Task: estimate the BEEF-vdW result for C2 Ni5 Pd1 in No. 5 (remark: doubtful: it includes the strain energy of another functional's geometry).
Answer: energy of mixing from Ni3C and Pd3C in the R-3c structure 29.64 meV/atom